Computed values

monoclinic Y$_4$CoSe$_3$ (P2/c), (121) face
functional: r²SCAN
adsorption energy of whole H2O in r2SCAN: -0.94 eV

tetragonal TaNb$_2$Mo$_2$ (I4/mmm), (001) face
functional: r²SCAN
adsorption energy of whole H2O in r2SCAN: -0.73 eV

hexagonal LuNi$_5$ (P6/mmm), (0001) face
functional: r²SCAN
adsorption energy of whole H2O in r2SCAN: -0.84 eV

orthorhombic AuGeTe (Pmn2$_1$), (010) face
functional: r²SCAN
adsorption energy of whole H2O in r2SCAN: -0.12 eV

Zr3GeSi (Cmmm), (001) surface
functional: r²SCAN
adsorption energy of whole H2O in r2SCAN: -0.97 eV

In3S4 (I-43m), (100) surface
functional: r²SCAN
adsorption energy of whole H2O in r2SCAN: -0.54 eV

Ti5Sn3 (P63/mcm), (0001) surface
functional: r²SCAN
adsorption energy of whole H2O in r2SCAN: -1.00 eV

cubic Fe$_9$Co$_7$ (Pm$\bar{3}$m), (110) face
functional: r²SCAN
adsorption energy of whole H2O in r2SCAN: -0.59 eV

hexagonal Fe$_3$InSn$_2$ (P6/mmm), (0001) face
functional: r²SCAN
adsorption energy of whole H2O in r2SCAN: -0.39 eV

hexagonal Ti$_2$Ge (P$\bar{6}$2m), (11$\bar{2}$1) face
functional: r²SCAN
adsorption energy of whole H2O in r2SCAN: -1.23 eV

orthorhombic TiCoB$_3$ (Cmcm), (010) face
functional: r²SCAN
adsorption energy of whole H2O in r2SCAN: -0.68 eV

orthorhombic Mn$_5$Ga (Cmmm), (131) face
functional: r²SCAN
adsorption energy of whole H2O in r2SCAN: -0.48 eV

Mg2Hg7 (P-3m1), (10-11) surface
functional: r²SCAN
adsorption energy of whole H2O in r2SCAN: -0.72 eV

tetragonal Ta$_2$CoB$_2$ (P4/mbm), (201) face
functional: r²SCAN
adsorption energy of whole H2O in r2SCAN: -1.08 eV

orthorhombic ScCoGe (Pnma), (101) face
functional: r²SCAN
adsorption energy of whole H2O in r2SCAN: -0.95 eV

orthorhombic TaMnB$_3$ (Cmcm), (010) face
functional: r²SCAN
adsorption energy of whole H2O in r2SCAN: -0.50 eV